Computed values

At the DFT (PBEsol) level, the band of the O-H stretch of OH bonded to Hf and Zr (one mode per cell) at the reacting site after the step Zr-O-H* + HfCl4 → Zr-O-HfCl3* + HCl (earlier: ZrCl4 binds at O-H and loses Cl as HCl, then H2O replaces the grafted group's Cl with OH, releasing HCl (three times)) on OH-terminated α-cristobalite SiO2(101) with 4.9 single Si-OH groups per nm² (1.6 nm² cell) (remark: such values missed their lab check in r2SCAN+rVV10; the product may have lower forms) shows a harmonic normal-mode frequency of 3686 cm-1. At the DFT (PBEsol) level, an isolated Sn adatom on Pt(111) (remark: the same calculation in r2SCAN+rVV10 missed its lab check on barriers) shows a hopping diffusion barrier E_hop along the lowest-barrier direction of 0.177 eV. According to hybrid DFT (HSE06), Si on Hf's site near the interface of monoclinic HfO2(001) on amorphous SiO2 (3.9 Å into the monoclinic HfO2 from interface 1, at a site bonded to 7 O) (remark: one site in one model; a metastable level; this method missed its lab check) has an E(0/-1) − Ev, m-HfO2 of 4.99 eV, an energy of the monoclinic HfO2 CBM above the (0/-1) defect transition level of 0.70 eV, an Et − Ev (0/-1), a-SiO2 of 5.54 eV, a CTL (0/-1) depth below the a-SiO2 CBM of 1.93 eV, an E(-1/-2) − Ev, m-HfO2 of 4.86 eV and an energy of the monoclinic HfO2 CBM above the (-1/-2) defect transition level of 0.82 eV. According to PBEsol on HSE06 geometries, the (Sc_Zr + Va_O) complex in baddeleyite (ZrO2) (charge 0, spin 1/2, on the O site with 3 Zr at a mean 2.09 Å, about C1 symmetry, nucleus: Zr with 6 O at 2.04 to 2.26 Å, with the most spin) (remark: hardly checked against measurements for such a metal; the orbital term is left out, and may be large; the isotropic part lacks core polarization) has an anisotropic component (A∥ − A_iso)/2 of the ⁹¹Zr hyperfine tensor of -14.5 MHz. At the DFT (r2SCAN) level, a Zn atom (bonded to 4 O; 3.15 Å from the defect) at an O vacancy (charge 0; the missing O was bonded to 1 Ga and 2 Zn; nearest metals Ga at 1.5 Å, Zn at 1.7 Å, Zn at 2.2 Å, Zn at 3.1 Å and Zn at 3.2 Å) in a-InGaZnO (In:Ga:Zn = 1:1:4) (remark: such values missed their lab check; a learned potential made the glass) shows a ⁶⁷Zn quadrupole coupling C_Q (eQV_zz/h) of 44.5 MHz and an electric-field-gradient (EFG) asymmetry η of 0.15. According to r2SCAN+rVV10, the reaction O-H* + ZnCl2 → O-ZnCl* + HCl (first ligand exchange) on (-111) surface of monoclinic HfO2, hydroxylated with 2.3 terminal and 2.3 bridging OH per nm² (1.31 nm² cell) (remark: this method missed its lab check on barriers; the path ends above the lowest product, and the step's own rise may be far lower) has a largest energy rise from any state to any later state along the reaction coordinate, including product desorption of 2.94 eV. According to DFT (r2SCAN), WC (P-6m2) (WC-type structure, in uniaxial strain normal to (0001), lateral lattice held) has a W-C bond length (most elongated bond of this type) under a tensile strain of 0% of 2.199 Å, a W-C bond length (most elongated bond of this type) under a tensile strain of 1.2% of 2.210 Å, a W-C bond length (most elongated bond of this type) under a tensile strain of 3% of 2.227 Å, a W-C bond length (most elongated bond of this type) under a tensile strain of 6% of 2.255 Å, a W-C bond length (most elongated bond of this type) under a tensile strain of 9% of 2.284 Å and a W-C bond length (most elongated bond of this type) under a tensile strain of 12% of 2.313 Å. At the DFT (r2SCAN) level, Ir migration by the interstitial mechanism in W (Pm-3n) (remark: not checked against measurements) shows a dissolution energy of Ir at the rate-limiting saddle point (reference: bulk iridium) of 7.51 eV. At the HSE06-D3(BJ)//r2SCAN+rVV10 level, the etch step (*Si)(*SiH)Si(OH)2 + HF(g) → (*SiH)SiF(OH)2 + *SiH (HF breaking the Si-Si back bond; once the site has reacted with 1 H2O) on Si(110), with one H on each top Si atom (1.25 nm² cell) (remark: not checked against measurements) shows an energy of adsorption before reaction (negative = favourable) of -0.52 eV and a product energy minus the sum of the isolated reactant energies of -1.80 eV. According to RPBE//rev-vdW-DF2, Ir(CH3NC(CH3)NCH2)(CO)2 adsorbed on Ir(111) precovered with 23.6 B per nm² (1.61 nm² cell) (remark: the same calculation in rev-vdW-DF2 missed its lab check on clean surfaces; the surface itself rearranges; the search may have missed a lower arrangement of the layer) has a formation energy referenced to solid Ir and gas-phase CH4, NH3, H2O and H2 of 7.17 eV and a ΔE_ads relative to the clean surface (positive = weaker adsorption) of -1.84 eV. At the RPBE level, Al2Pt (Fm-3m, #225) (fluorite-type structure, in uniaxial strain normal to (100), lateral lattice held) (remark: past the first instability in r2SCAN) shows a true stress σ at a tensile strain of 45% of 26.7 GPa, a true stress σ at a tensile strain of 48% of 26.5 GPa, a true stress σ at a tensile strain of 51% of 26.2 GPa and a true stress σ at a tensile strain of 54% of 25.9 GPa. At the HSE06 on r2SCAN geometries level, an O atom (bonded to 2 In and 2 Zn; 2.47 Å from the defect) at an O vacancy holding two H (charge 0; as two H on metals; the missing O was bonded to 3 In and 1 Zn; nearest metals Zn at 2.3 Å, In at 2.3 Å, In at 2.4 Å, In at 2.5 Å and In at 3.0 Å) in amorphous In-Ga-Zn oxide (In:Ga:Zn = 1:3:6) (remark: such values missed their lab check; a learned potential made the glass) shows a nuclear quadrupole coupling constant C_Q of ¹⁷O of -2.84 MHz. According to hybrid DFT (HSE06), the (O_N + Va_N) complex in GaN (net spin 0 μB at charge +2 and 1 μB at charge +1, in a metastable form at charge +2) (remark: the pair isn't bound at some charges; such energies were too low in their lab check) has a vertical optical emission energy, conduction band to defect, charge +2 before capture of 0.06 eV, a vertical absorption energy for exciting an electron from the defect at charge +1 to the conduction band of 1.54 eV, a vertical PL energy, valence band hole captured by the defect at q = +1 of 1.67 eV and a vertical photoionisation energy for hole release from charge state +2 of 3.15 eV. At the harmonic transition-state theory on rev-vdW-DF2 level, the Langmuir–Hinshelwood step MoI4* + Si* → MoI3* + SiI* on Si-precovered (16.9 Si per nm²), Si-terminated tetragonal MoSi2(112) (1.24 nm² cell) (remark: this method missed its lab check on clean surfaces' barriers; the surface itself rearranges; the layer rearranges into a lower form than its reference; the layer has a lower arrangement that the search missed; the barrier may be too high, as the path starts above the reactants' lowest state; may be too fast, as any rise to the separated fragments isn't counted) shows a base-10 logarithm of the per-site forward rate constant in s⁻¹ at 200 °C and unit coverages of 0.2, a base-10 logarithm of the per-site forward rate constant in s⁻¹ at 300 °C and unit coverages of 2.4 and a base-10 logarithm of the per-site forward rate constant in s⁻¹ at 400 °C and unit coverages of 3.9. According to DFT (r2SCAN), an O atom (bonded to 1 In, 1 Ga and 1 Zn at 1.87 to 2.12 Å) in a-InGaZnO (In:Ga:Zn = 2:1:3) (defect-free, quenched sample 4) (remark: such values missed their lab check; a learned potential made the glass) has a nuclear quadrupole coupling constant C_Q of ¹⁷O of 5.74 MHz and an electric-field-gradient (EFG) asymmetry η of 0.28. At the r2SCAN molecular dynamics level, one impact of a neutral 35 eV Ar atom on dimerized Si0.5Ge0.5(100) (2×1) with one Cl adsorbed on every dimer atom (incident along the normal, aimed at a point 0.1 Å from the highest Si atom, on a line that passes 0.64 Å from Cl 1.9 Å above the top and 0.10 Å from Si at the top, slab at 0 K, depths below the host's highest atom, negative above it) (remark: one trajectory, not a mean) shows a kinetic energy (KE) of the substrate atoms at a simulation time of 1 fs of 0.00 eV, a kinetic energy (KE) of the substrate atoms at a simulation time of 6 fs of 0.00 eV, a kinetic energy (KE) of the substrate atoms at a simulation time of 11 fs of 0.01 eV, a kinetic energy (KE) of the substrate atoms at a simulation time of 16.2 fs of 0.40 eV, a kinetic energy (KE) of the substrate atoms at a simulation time of 22.6 fs of 7.69 eV and a kinetic energy (KE) of the substrate atoms at a simulation time of 24.4 fs of 11.67 eV. According to LAK on r2SCAN geometries, an O atom (bonded to 1 In and 2 Ga; 2.95 Å from the defect) at an O vacancy (charge +2; the missing O was bonded to 4 Ga; nearest metals Ga at 2.1 Å, Ga at 2.3 Å, Ga at 2.4 Å, Ga at 2.7 Å and Ga at 3.1 Å) in amorphous In-Ga mixed oxide with a molar In-to-Ga ratio of 1:5 (remark: such values missed their lab check; a learned potential made the glass; includes a lasting rearrangement of the glass) has a nuclear quadrupole coupling constant C_Q of ¹⁷O of 6.50 MHz. According to rev-vdW-DF2, the band of the Ga-O stretch of O bonded to Ga and Si (mixed with the Si-O stretch of O bonded to Ga and Si; symmetric Si-C stretch of CH3 bonded to Si; one mode per cell) at the reacting site after the step O-H* + SiMe3(NMe2) → O-SiMe3* + HNMe2 on amorphous InGaZnO4 surface with 6.9 OH groups per nm² (1.2 nm² cell) (remark: such values missed their lab check in r2SCAN+rVV10; one small patch, and a learned potential made the glass; the product may have lower forms) has a harmonic normal-mode frequency of 495 cm-1. According to DFT (r2SCAN), an additional cobalt atom in the amorphous Y2Si2O7 matrix (charge +2, mean over cells' lowest sites) (remark: this method missed its lab check; a learned potential made the glass) has a minimum interatomic distance to Co of 1.95 Å. According to r2SCAN ΔSCF on r2SCAN+rVV10 geometries, a surface Zn atom (bonded to 4 O; 1.3 Å below the adsorbate-free surface's top heavy atom) beside adsorbed atomic O on hydroxylated wz-ZnO(0001) (5.6 μ-OH nm⁻²) (coverage 0.92 per nm²) (remark: the slab has an unscreened polarization field; the slab's own field lowers the top's lines by roughly 0.2 eV against the substrate's; its calibration, in a metal, may not carry over; a bond of the surface opens) has a Zn 2p3/2 core-level binding energy (CLBE, from the surface's pre-adsorption vacuum level, aligned to one measured peak) of 1024.79 eV. According to RPBE on r2SCAN geometries, Ta migration by the vacancy mechanism in MoC (P-6m2) (on Mo's site, paired with a vacancy of Mo) (remark: not checked against measurements) has a vacancy–solute binding energy, positive for attraction of 0.22 eV. At the PBEsol on HSE06 geometries level, Zn_Mg in MgO (charge +1, spin 1/2, about D2h symmetry, nucleus: Zn with 6 O at 2.02 to 2.13 Å, part of the defect, 2.02 Å from the atom with the most spin) (remark: not a gapped ground state in this method) shows a ∫(ρ↑ − ρ↓) dV over the atom's Voronoi cell of 0.114 electrons. According to r2SCAN on rescaled RPBE geometries, B bound to a monovacancy in Ni (Fm-3m, #225) (ferromagnetic) (remark: not checked against measurements; this functional tends to overestimate metals' moments) has a log10 of the vacancy-to-host-atom ratio at which half of the boron is trapped at 100 °C of -17.1, a log10 of the vacancy-to-host-atom ratio at which half of the boron is trapped at 400 °C of -10.4 and a log10 of the vacancy-to-host-atom ratio at which half of the boron is trapped at 800 °C of -7.2. At the HSE06 on r2SCAN+rVV10 geometries level, a vacuum-separated Hf0.5Zr0.5O2 (100) slab containing 3 cation planes and constructed from the non-centrosymmetric orthorhombic structure (space group Pca2_1) (polar axis c, Hf and Zr in alternate planes, bare) (remark: not checked against measurements; it may have no barrier to the lower form; only metastable) shows a surface energy γ (mean of both faces) of 1.8 J/m2, an energy difference E − Em (m: bulk monoclinic P21/c phase) of 1041.7 meV per cation and a vacuum level offset ΔE_vac (positive polar face minus negative polar face) of -0.14 eV. At the r2SCAN-D4//ωB97X-D3(BJ) level, the gas-phase protolysis RuClF4 + HCl → RuCl2F3 + HF (remark: the same calculation in ωB97M-V missed its lab check on activation energies; the saddle lies below the separated products) shows a quartet-path enthalpy barrier at 298 K measured from the separated reactants of -50.4 kJ/mol. According to r2SCAN+rVV10, the band of the antisymmetric Ru-N stretch of N bonded to C and three Ru (2 modes per cell) at the reacting site after the step NMe2* → NMe* + CH3* (earlier: NMe2 is adsorbed alone) on pristine Ru(0001) (1.0 nm² cell) (remark: not checked against measurements; the product may have lower forms) has an infrared band strength per cell for out-of-plane polarisation of 0.0 km/mol. According to r2SCAN ΔSCF, an O atom (neighbours Ga at 1.92 Å (which has 4 O), Ga at 2.02 Å (4 O), In at 2.32 Å (6 O), In at 2.41 Å (7 O); 2.63 Å from the defect) at an O vacancy with one H 4.4 Å away (charge +1; as H on metal; the missing O was bonded to 1 In and 2 Ga; the metals nearest to the vacant site are Ga at 2.1 Å, Ga at 2.5 Å, In at 2.7 Å, In at 3.1 Å and Ga at 3.2 Å) in amorphous In-Ga mixed oxide with a molar In-to-Ga ratio of 2:1 (remark: not checked against measurements; a learned potential made the glass; without the cell's charged background, about 0.2 eV higher per unit of positive charge) has an EB(O 1s) − ⟨EB(O 1s, defect-free film)⟩ of 0.16 eV. At the HSE06 on r2SCAN geometries level, an O atom (bonded to 1 In, 1 Ga and 2 Zn at 1.84 to 2.26 Å) in amorphous In-Ga-Zn oxide (In:Ga:Zn = 1:1:2) (defect-free, quenched sample 8) (remark: such values missed their lab check; a learned potential made the glass) shows a nuclear quadrupole coupling constant C_Q of ¹⁷O of -1.72 MHz. According to optB88-vdW//rev-vdW-DF2, the reaction HCOOH* → CHOH* + O* on Rh(111) precovered with 1.3 hfac per nm² (1.57 nm² cell, hfac: hexafluoroacetylacetonate) (remark: the same calculation in rev-vdW-DF2 missed its lab check on clean surfaces' barriers; the barrier may be too high, as the path starts above the reactants' lowest state) has an energy barrier for the surface reaction from the adsorbed initial state of 1.06 eV and a reverse barrier referenced to the products adsorbed separately of 0.83 eV. According to HSE06 ΔSCF, an O atom (bonded to 3 Al at 1.78 to 1.84 Å; 2.5 Å from the defect's centre; 5.3 Å into the amorphous Al2O3 from the interface) at an O vacancy (charge 0; 5.2 Å into the amorphous Al2O3 from the interface) in a stack of a-Al2O3 on a-SiO2 (remark: atoms' shifts narrowly missed their lab check; one small model of the interface) has an O 1s binding energy shift relative to the average inside the defect-free amorphous Al2O3 of -0.18 eV. At the LAK on r2SCAN geometries level, an O atom (bonded to 1 In and 2 Ga; 3.09 Å from the defect) at an O vacancy holding one H (charge +1; as H on metal; the missing O was bonded to 2 In, 1 Ga and 1 Zn; nearest metals Ga at 1.8 Å, Zn at 2.1 Å, In at 2.2 Å, In at 2.5 Å and In at 3.4 Å) in amorphous In-Ga-Zn oxide (In:Ga:Zn = 3:2:1) (remark: such values missed their lab check; a learned potential made the glass) shows a nuclear quadrupole coupling constant C_Q of ¹⁷O of 3.84 MHz. According to RPBE//r2SCAN+rVV10, the etch reaction CuCl2(s) + PF3(g) → CuCl2(PF3)(g) of bulk CuCl2 crystal (C2/m) (remark: only r2SCAN+rVV10 has a lab check's verdict) has a net reaction energy per atom removed of 0.24 eV.